Simulation summary

We ran HSE06 on Sc substituting for Nb in Nb2GaC MAX phase [P63/mmc] (1 in 16) and found that its density of states within about 0.4 eV of the Fermi level is 0.313 states/eV per atom.

When a neutral Ba vacancy in BaPt2Zn2 [I4/mmm] (25-atom cell) is calculated with r²SCAN, the density of states within about 0.4 eV of the Fermi level is 0.338 states/eV per atom.

When Ti4MoRh3 [P4/mmm] is calculated with TM, the density of states within about 0.4 eV of the Fermi level is 0.916 states/eV per atom.

We ran r²SCAN on palladium-site zinc (12-fold site) in Pd5InGe [P4/mmm] (1 in 20) and found that its density of states within about 0.4 eV of the Fermi level is 0.225 states/eV per atom.

We ran GAM on a neutral nitrogen monovacancy (next to 2 Hf and 3 Zr) in Hf4Zr3N8 [C2/m] (30-atom cell) and found that its density of states within about 0.4 eV of the Fermi level is 0.239 states/eV per atom.

We ran N12 on a neutral Sc vacancy (8-fold site) in Sc3HfCu2 [P4/mmm] (24-atom cell) and found that its density of states within about 0.4 eV of the Fermi level is 1.064 states/eV per atom.

When a neutral Xe interstitial in Yb4As3 [I-43d] (28-atom cell) is calculated with HSE12s, the density of states within about 0.4 eV of the Fermi level is 0.260 states/eV per atom.

When Ge2Si5C [P3m1] is calculated with LDA, the density of states within about 0.4 eV of the Fermi level is 0.099 states/eV per atom.

We ran LDA on YbNi2As2 [Fmmm] and found that its density of states within about 0.4 eV of the Fermi level is 0.578 states/eV per atom.

When Ba4Ag3Al [Pmm2] is calculated with PBEsol, the density of states within about 0.4 eV of the Fermi level is 0.833 states/eV per atom.

We ran PBEsol on a neutral niobium monovacancy (3-fold site) in ordered Ta0.5Nb0.5C [P31m] (36-atom cell) and found that its density of states within about 0.4 eV of the Fermi level is 0.396 states/eV per atom.

We ran r2SCAN+D3(BJ)-ATM on AgBi2F8 [C2/m] (remark: doubtful: the average over energy may be far from the value at the Fermi level itself, and can even change the other way) and found that its density of states within about 0.4 eV of the Fermi level is 0.316 states/eV per atom.

We ran LDA on CoAuCuSn3 [P-3m1] and found that its density of states within about 0.4 eV of the Fermi level is 0.517 states/eV per atom.

When silicon-site arsenic (site 1 of 3) in ordered TiSi0.75Ge0.25 [P2/m] (16.7% As) is calculated with r²SCAN, the density of states within about 0.4 eV of the Fermi level is 0.552 states/eV per atom.

We ran r²SCAN on copper-site iron in ZrCuSiP [P4/nmm] (1 in 8) (remark: doubtful) and found that its density of states within about 0.4 eV of the Fermi level is 0.198 states/eV per atom.

When silver-site magnesium (next to 12 Ag) in NiAg7 [Fm-3m] (1 in 28) is calculated with HSE06, the density of states within about 0.4 eV of the Fermi level is 0.260 states/eV per atom.